DFT results

At the r2SCAN meta-GGA level, a Ga atom (bonded to 4 O; 3.54 Å from the defect) at an O vacancy holding two H (charge +2; as one H on metal and a hydroxyl; the missing O was bonded to 2 In and 2 Ga; nearest metals Ga at 1.9 Å, Ga at 2.4 Å, In at 2.5 Å, In at 3.0 Å and In at 3.4 Å) in amorphous In-Ga-Zn-O (In:Ga:Zn = 2:3:1) (remark: not checked against measurements; a learned potential made the glass; without the cell's charged background, about 0.2 eV higher per unit of positive charge; with the core hole its sign may differ) shows an initial-state Ga 1s core-level shift (CLS) from the mean Ga binding energy in the defect-free film of 0.36 eV and a defect-induced initial-state shift in the Ga 1s binding energy of the same atom of 0.04 eV. According to r2SCAN meta-GGA, a Ga atom (bonded to 4 O; 3.87 Å from the defect) at interstitial H (charge -1; as H on metal; nearest metals Zn at 1.5 Å, Zn at 2.0 Å, Zn at 2.7 Å, Zn at 2.8 Å and Zn at 3.0 Å) in amorphous gallium zinc oxide with an atomic Ga:Zn ratio of 1:5 (remark: not checked against measurements; a learned potential made the glass; usually not the lowest form at this charge; without the cell's charged background, about 0.2 eV higher per unit of positive charge; with the core hole its sign may differ) has an initial-state Ga 1s core-level shift (CLS) from the mean Ga binding energy in the defect-free film of -0.23 eV and a defect-induced initial-state shift in the Ga 1s binding energy of the same atom of -0.02 eV. At the r2SCAN meta-GGA level, a Ga atom (bonded to 4 O; 2.96 Å from the defect) at an O vacancy holding one H (charge -1; as H on metal; the missing O was bonded to 1 In and 2 Ga; nearest metals Ga at 1.7 Å, In at 1.9 Å, Ga at 2.1 Å, Ga at 3.1 Å and Ga at 3.6 Å) in amorphous indium gallium oxide with an atomic In:Ga ratio of 1:5 (remark: not checked against measurements; a learned potential made the glass; metals trap two of the electrons, and in HSE06 such forms are almost never as stable as charge +1; without the cell's charged background, about 0.2 eV higher per unit of positive charge; with the core hole its sign may differ) shows an initial-state Ga 1s core-level shift (CLS) from the mean Ga binding energy in the defect-free film of 0.14 eV and a defect-induced initial-state shift in the Ga 1s binding energy of the same atom of 0.14 eV. According to r2SCAN meta-GGA, a Ga atom (bonded to 5 O and 1 H; to 5 O without the defect; 2.05 Å from the defect) at interstitial H (charge -1; as H on metal; nearest metals Ga at 1.6 Å, Ga at 2.0 Å, Ga at 3.1 Å, Ga at 3.6 Å and Ga at 3.6 Å) in Ga₂O₃ in the amorphous phase (remark: not checked against measurements; a learned potential made the glass; usually not the lowest form at this charge; without the cell's charged background, about 0.2 eV higher per unit of positive charge; with the core hole its sign may differ) has an initial-state Ga 1s core-level shift (CLS) from the mean Ga binding energy in the defect-free film of -0.02 eV and a defect-induced initial-state shift in the Ga 1s binding energy of the same atom of -0.39 eV. According to r2SCAN meta-GGA, a Ga atom (bonded to 5 O; 3.94 Å from the defect) at an O vacancy holding one H (charge +1; as H on metal; the missing O was bonded to 1 In and 2 Ga; nearest metals Ga at 1.9 Å, In at 2.2 Å, Ga at 2.3 Å, Ga at 3.1 Å and Ga at 3.7 Å) in amorphous indium gallium oxide with an atomic In:Ga ratio of 1:2 (remark: not checked against measurements; a learned potential made the glass; without the cell's charged background, about 0.2 eV higher per unit of positive charge; with the core hole its sign may differ) has an initial-state Ga 1s core-level shift (CLS) from the mean Ga binding energy in the defect-free film of 0.17 eV and a defect-induced initial-state shift in the Ga 1s binding energy of the same atom of 0.05 eV. According to r2SCAN meta-GGA, a Ga atom (bonded to 4 O; 2.92 Å from the defect) at an O vacancy (charge +2; the missing O was bonded to 1 In and 2 Ga; nearest metals In at 2.2 Å, Ga at 2.4 Å, Ga at 2.8 Å, Ga at 2.9 Å and Zn at 3.0 Å) in amorphous In-Ga-Zn-O (In:Ga:Zn = 1:3:2) (remark: not checked against measurements; a learned potential made the glass; without the cell's charged background, about 0.2 eV higher per unit of positive charge; with the core hole its sign may differ) has an initial-state Ga 1s core-level shift (CLS) from the mean Ga binding energy in the defect-free film of -0.19 eV and a defect-induced initial-state shift in the Ga 1s binding energy of the same atom of 0.10 eV. At the r2SCAN meta-GGA level, a Ga atom (bonded to 4 O and 1 H; to 5 O without the defect; 1.82 Å from the defect) at an O vacancy holding one H (charge -1; as H on metal; the missing O was bonded to 1 In, 1 Ga and 1 Zn; nearest metals Zn at 2.2 Å, Ga at 2.2 Å, In at 2.5 Å, Ga at 2.8 Å and Zn at 3.1 Å) in amorphous In-Ga-Zn-O (In:Ga:Zn = 1:4:1) (remark: not checked against measurements; a learned potential made the glass; it may ionize in a larger cell; metals trap two of the electrons, and in HSE06 such forms are almost never as stable as charge +1; without the cell's charged background, about 0.2 eV higher per unit of positive charge; with the core hole its sign may differ) shows an initial-state Ga 1s core-level shift (CLS) from the mean Ga binding energy in the defect-free film of 0.27 eV and a defect-induced initial-state shift in the Ga 1s binding energy of the same atom of 0.33 eV. At the r2SCAN meta-GGA level, a Ga atom (bonded to 4 O; 3.24 Å from the defect) at an O vacancy holding two H (charge 0; as two H on metals; the missing O was bonded to 2 Ga and 1 Zn; nearest metals Ga at 1.8 Å, Ga at 2.1 Å, Zn at 2.1 Å, Ga at 3.5 Å and Zn at 3.7 Å) in amorphous Ga-Zn oxide (Ga:Zn = 1:1) (remark: not checked against measurements; a learned potential made the glass; with the core hole its sign may differ) shows an initial-state Ga 1s core-level shift (CLS) from the mean Ga binding energy in the defect-free film of 0.16 eV and a defect-induced initial-state shift in the Ga 1s binding energy of the same atom of 0.04 eV.